compound	symmetry	method	c$_{44}$ [GPa]	Poisson's ratio from the Hill-averaged bulk and shear moduli	polycrystalline longitudinal sound velocity [km/s]	isotropic aggregate V$_S$ [km/s]	Debye characteristic temperature from elastic data [K]
YScN2	P-4m2	PET-OMat-S+D3(BJ) (machine-learned potential)	56.55	0.370	6.507	2.959	393.6